Simulation summary

According to HSE06, BaSrHfTiO₆ (P4/nmm, tetragonal) ((001) biaxial strain, ε = -0.75%) has a theoretical band gap of 3.34 eV. At the PBEsol level, Al₄MgZnS₈ (F4̄3m, cubic) shows a mean electron effective mass of 0.40 m_e. At the PBEsol level, HfSi₃O₈ (P2/m, monoclinic) shows a density of 6.048 g/cm³, a mean distance to the nearest neighbour of 1.816 Å, a lattice constant a of 4.332 Å, a lattice constant b of 2.812 Å, a lattice constant c of 8.807 Å and a β of the conventional cell of 90.17 °. At the PBE+U level, Sr₂IrCrO₆ (P4/mmm, tetragonal) shows a lattice constant a of 3.943 Å and a lattice constant c of 8.006 Å. At the PBE+D3(BJ) level, Sb2Se2Te (R-3m) (-1% biaxial strain in the (0001) plane) shows a lattice constant a of 4.068 Å, a lattice constant c of 28.90 Å, a density of 6.365 g/cm³, a mean distance to the nearest neighbour of 2.871 Å, a shortest distance from Te to its first shell of neighbours of 3.124 Å and a longest distance from Te to its first shell of neighbours of 3.124 Å. In the lab, unstrained Sb2Se2Te (tetradymite type, R-3m) shows a = 4.115 Å. At the PBEsol level, ordered Ge₀.₂₅Si₀.₇₅O₂ (R3m, rhombohedral) shows a lattice constant a of 5.373 Å, a lattice constant c of 26.42 Å, a density of 2.149 g/cm³ and a mean distance to the nearest neighbour of 1.626 Å. According to revPBE, cubic CaTiO₃ (Pm3̄m, cubic) has a theoretical band gap of 1.92 eV. As measured, CaTiO3 (Pnma) has a band gap of 3.4 eV (n-type). According to PBE, wurtzite InAs (P63mc) (remark: doubtful) has an elastic constant C44 of 20.62 GPa, a Poisson's ratio (Hill average) of 0.288, a Vickers hardness (empirical estimate) of 3.665 GPa, a longitudinal speed of sound in a polycrystal of 3.903 km/s, a transverse speed of sound in a polycrystal of 2.131 km/s and an elastic Debye temperature of 229.1 K. In the lab, InAs (F-43m) shows a Poisson's ratio of 0.3, a Knoop hardness of 380 kgf/mm² (25 g load, orientation-dependent), a longitudinal speed of sound of 4.28 km/s and a transverse speed of sound of 2.35 km/s. In the lab, InAs (cubic, F-43m) shows a Debye temperature of 251 K.